Calculated properties

Q: What does r2SCAN+rVV10 give for PdIn6Sb2 (P-62m)?
A: The bare conduction-electron plasma energy E<sub>p</sub> is 5.03 eV, the lowest bare plasma energy over all polarisations is 4.89 eV, the lowest volume plasmon energy E<sub>p</sub> is 12.39 eV, the quasi-static Q<sub>LSPR</sub> (−ε<sub>1</sub>/ε<sub>2</sub>) at 633 nm is 0.86, the opaque-surface solar absorptance α<sub>sol</sub> is 24 % and the luminous transmittance T<sub>lum</sub> for a 10 nm thin film is 14 %.

Q: What does r2SCAN give for Y<sub>3</sub>HfAl<sub>8</sub> (#156)?
A: The bare conduction-electron plasma energy E<sub>p</sub> is 3.23 eV, the lowest bare plasma energy over all polarisations is 2.81 eV, the lowest volume plasmon energy E<sub>p</sub> is 14.81 eV, the opaque-surface solar absorptance α<sub>sol</sub> is 41 %, the luminous transmittance T<sub>lum</sub> for a 10 nm thin film is 17 % and the hyperbolic bandwidth is 0.00 eV.

Task: estimate the r2SCAN result for CaNiZn<sub>2</sub> (#63).
Answer: bare conduction-electron plasma energy E<sub>p</sub> 4.86 eV, lowest bare plasma energy over all polarisations 3.08 eV, lowest volume plasmon energy E<sub>p</sub> 11.65 eV, quasi-static Q<sub>LSPR</sub> (−ε<sub>1</sub>/ε<sub>2</sub>) at 633 nm 0.66, opaque-surface solar absorptance α<sub>sol</sub> 33 % and luminous transmittance T<sub>lum</sub> for a 10 nm thin film 35 %

Task: estimate the r2SCAN result for MgNbRu<sub>2</sub> (#225).
Answer: bare conduction-electron plasma energy E<sub>p</sub> 5.00 eV, lowest volume plasmon energy E<sub>p</sub> 16.39 eV, opaque-surface solar absorptance α<sub>sol</sub> 43 %, luminous transmittance T<sub>lum</sub> for a 10 nm thin film 16 % and mean interband ε″ (800–2500 nm) 24

Q: What does r2SCAN give for MoRuRhIr (#47)?
A: The bare conduction-electron plasma energy E<sub>p</sub> is 6.22 eV, the lowest bare plasma energy over all polarisations is 6.04 eV, the lowest volume plasmon energy E<sub>p</sub> is 9.79 eV, the quasi-static Q<sub>LSPR</sub> (−ε<sub>1</sub>/ε<sub>2</sub>) at 633 nm is 0.19, the opaque-surface solar absorptance α<sub>sol</sub> is 28 % and the luminous transmittance T<sub>lum</sub> for a 10 nm thin film is 8 %.

Task: estimate the r2SCAN result for Sc<sub>3</sub>RhAl<sub>2</sub> (#123).
Answer: bare conduction-electron plasma energy E<sub>p</sub> 3.93 eV, lowest bare plasma energy over all polarisations 3.25 eV, lowest volume plasmon energy E<sub>p</sub> 13.98 eV, opaque-surface solar absorptance α<sub>sol</sub> 45 %, luminous transmittance T<sub>lum</sub> for a 10 nm thin film 20 % and hyperbolic bandwidth 0.00 eV

Task: estimate the r2SCAN result for Ca<sub>6</sub>Ag<sub>16</sub>N (#229).
Answer: bare conduction-electron plasma energy E<sub>p</sub> 3.29 eV, lowest volume plasmon energy E<sub>p</sub> 8.26 eV, quasi-static Q<sub>LSPR</sub> (−ε<sub>1</sub>/ε<sub>2</sub>) at 633 nm 1.5, opaque-surface solar absorptance α<sub>sol</sub> 27 %, luminous transmittance T<sub>lum</sub> for a 10 nm thin film 43 % and mean interband ε″ (800–2500 nm) 40

Q: What does r2SCAN give for MnRh<sub>3</sub>H<sub>4</sub> (#221)?
A: The bare conduction-electron plasma energy E<sub>p</sub> is 4.54 eV, the lowest volume plasmon energy E<sub>p</sub> is 17.61 eV, the opaque-surface solar absorptance α<sub>sol</sub> is 42 %, the luminous transmittance T<sub>lum</sub> for a 10 nm thin film is 18 % and the mean interband ε″ (800–2500 nm) is 29.

Task: estimate the r2SCAN result for V5Cr4Ir (P4/mmm).
Answer: bare conduction-electron plasma energy E<sub>p</sub> 4.13 eV, lowest bare plasma energy over all polarisations 3.11 eV, lowest volume plasmon energy E<sub>p</sub> 10.67 eV, opaque-surface solar absorptance α<sub>sol</sub> 41 %, luminous transmittance T<sub>lum</sub> for a 10 nm thin film 13 % and hyperbolic bandwidth 0.00 eV

Task: estimate the r2SCAN result for LaPdAsO (P4/nmm).
Answer: bare conduction-electron plasma energy E<sub>p</sub> 3.92 eV, lowest bare plasma energy over all polarisations 0.42 eV, lowest volume plasmon energy E<sub>p</sub> 1.68 eV, width of the transparent region above the plasmon frequency 0.35 eV, opaque-surface solar absorptance α<sub>sol</sub> 57 % and luminous transmittance T<sub>lum</sub> for a 10 nm thin film 56 %

Q: What does r2SCAN give for RhIrCu (#186)?
A: The bare conduction-electron plasma energy E<sub>p</sub> is 6.13 eV, the lowest bare plasma energy over all polarisations is 5.40 eV, the quasi-static Q<sub>LSPR</sub> (−ε<sub>1</sub>/ε<sub>2</sub>) at 633 nm is 0.75, the opaque-surface solar absorptance α<sub>sol</sub> is 23 %, the luminous transmittance T<sub>lum</sub> for a 10 nm thin film is 15 % and the hyperbolic bandwidth is 0.00 eV.

Q: What does r2SCAN give for Pt<sub>2</sub>TiAl (#59)?
A: The bare conduction-electron plasma energy E<sub>p</sub> is 3.71 eV, the lowest bare plasma energy over all polarisations is 2.89 eV, the opaque-surface solar absorptance α<sub>sol</sub> is 45 %, the luminous transmittance T<sub>lum</sub> for a 10 nm thin film is 25 % and the mean interband ε″ (800–2500 nm) is 32.

Q: What does r2SCAN give for Au<sub>5</sub>Zn<sub>5</sub>Al<sub>2</sub> (#166)?
A: The bare conduction-electron plasma energy E<sub>p</sub> is 6.98 eV, the lowest bare plasma energy over all polarisations is 5.57 eV, the lowest volume plasmon energy E<sub>p</sub> is 12.33 eV, the quasi-static Q<sub>LSPR</sub> (−ε<sub>1</sub>/ε<sub>2</sub>) at 633 nm is 0.80, the opaque-surface solar absorptance α<sub>sol</sub> is 23 % and the luminous transmittance T<sub>lum</sub> for a 10 nm thin film is 17 %.

Task: estimate the r2SCAN result for La2NF (R-3m).
Answer: bare conduction-electron plasma energy E<sub>p</sub> 4.21 eV, lowest bare plasma energy over all polarisations 2.63 eV, lowest volume plasmon energy E<sub>p</sub> 2.68 eV, width of the transparent region above the plasmon frequency 0.00 eV, quasi-static Q<sub>LSPR</sub> (−ε<sub>1</sub>/ε<sub>2</sub>) at 633 nm 1.4 and opaque-surface solar absorptance α<sub>sol</sub> 38 %

Task: estimate the r2SCAN result for Y2RuPdGa4 (Amm2).
Answer: bare conduction-electron plasma energy E<sub>p</sub> 3.82 eV, lowest bare plasma energy over all polarisations 3.20 eV, lowest volume plasmon energy E<sub>p</sub> 14.40 eV, quasi-static Q<sub>LSPR</sub> (−ε<sub>1</sub>/ε<sub>2</sub>) at 633 nm 0.00, opaque-surface solar absorptance α<sub>sol</sub> 43 % and luminous transmittance T<sub>lum</sub> for a 10 nm thin film 30 %

Task: estimate the r2SCAN result for Ta<sub>4</sub>SiC<sub>2</sub>As (#187).
Answer: bare conduction-electron plasma energy E<sub>p</sub> 4.23 eV, lowest bare plasma energy over all polarisations 4.08 eV, lowest volume plasmon energy E<sub>p</sub> 22.06 eV, opaque-surface solar absorptance α<sub>sol</sub> 43 %, luminous transmittance T<sub>lum</sub> for a 10 nm thin film 23 % and hyperbolic bandwidth 0.00 eV

Q: What does r2SCAN give for LaCuZn (#12)?
A: The bare conduction-electron plasma energy E<sub>p</sub> is 3.61 eV, the lowest bare plasma energy over all polarisations is 3.19 eV, the lowest volume plasmon energy E<sub>p</sub> is 12.39 eV, the quasi-static Q<sub>LSPR</sub> (−ε<sub>1</sub>/ε<sub>2</sub>) at 633 nm is 0.45, the opaque-surface solar absorptance α<sub>sol</sub> is 36 % and the luminous transmittance T<sub>lum</sub> for a 10 nm thin film is 26 %.

Q: What does r2SCAN give for VRuIrAl (#216)?
A: The bare conduction-electron plasma energy E<sub>p</sub> is 2.28 eV, the lowest volume plasmon energy E<sub>p</sub> is 20.35 eV, the opaque-surface solar absorptance α<sub>sol</sub> is 46 %, the luminous transmittance T<sub>lum</sub> for a 10 nm thin film is 12 % and the mean interband ε″ (800–2500 nm) is 15.

Q: What does r2SCAN give for MgAgIn2 (I4/mmm)?
A: The bare conduction-electron plasma energy E<sub>p</sub> is 7.51 eV, the lowest bare plasma energy over all polarisations is 6.65 eV, the lowest volume plasmon energy E<sub>p</sub> is 10.50 eV, the quasi-static Q<sub>LSPR</sub> (−ε<sub>1</sub>/ε<sub>2</sub>) at 633 nm is 1.7, the opaque-surface solar absorptance α<sub>sol</sub> is 15 % and the luminous transmittance T<sub>lum</sub> for a 10 nm thin film is 16 %.

Task: estimate the r2SCAN result for LaYInAl (#216).
Answer: bare conduction-electron plasma energy E<sub>p</sub> 3.61 eV, lowest volume plasmon energy E<sub>p</sub> 12.39 eV, quasi-static Q<sub>LSPR</sub> (−ε<sub>1</sub>/ε<sub>2</sub>) at 633 nm 0.19, opaque-surface solar absorptance α<sub>sol</sub> 39 %, luminous transmittance T<sub>lum</sub> for a 10 nm thin film 19 % and mean interband ε″ (800–2500 nm) 32

Q: What does r2SCAN give for Zr<sub>2</sub>TaIr<sub>3</sub> (#71)?
A: The bare conduction-electron plasma energy E<sub>p</sub> is 3.92 eV, the lowest bare plasma energy over all polarisations is 2.15 eV, the lowest volume plasmon energy E<sub>p</sub> is 13.68 eV, the opaque-surface solar absorptance α<sub>sol</sub> is 46 %, the luminous transmittance T<sub>lum</sub> for a 10 nm thin film is 20 % and the hyperbolic bandwidth is 0.00 eV.

Q: What does r2SCAN give for Ce<sub>4</sub>PaO<sub>10</sub> (#139)?
A: The bare conduction-electron plasma energy E<sub>p</sub> is 0.67 eV, the lowest volume plasmon energy E<sub>p</sub> is 14.84 eV, the opaque-surface solar absorptance α<sub>sol</sub> is 81 %, the luminous transmittance T<sub>lum</sub> for a 10 nm thin film is 88 % and the mean interband ε″ (800–2500 nm) is 0.65.

Q: What does r2SCAN give for ZrZn<sub>2</sub>Ga (#123)?
A: The bare conduction-electron plasma energy E<sub>p</sub> is 5.05 eV, the lowest bare plasma energy over all polarisations is 4.65 eV, the lowest volume plasmon energy E<sub>p</sub> is 14.90 eV, the opaque-surface solar absorptance α<sub>sol</sub> is 48 %, the luminous transmittance T<sub>lum</sub> for a 10 nm thin film is 25 % and the hyperbolic bandwidth is 0.00 eV.

Task: estimate the r2SCAN result for Ba8RhPdPt2 (Cmmm).
Answer: bare conduction-electron plasma energy E<sub>p</sub> 1.89 eV, lowest bare plasma energy over all polarisations 1.83 eV, lowest volume plasmon energy E<sub>p</sub> 6.80 eV, quasi-static Q<sub>LSPR</sub> (−ε<sub>1</sub>/ε<sub>2</sub>) at 633 nm 0.41, opaque-surface solar absorptance α<sub>sol</sub> 54 % and luminous transmittance T<sub>lum</sub> for a 10 nm thin film 51 %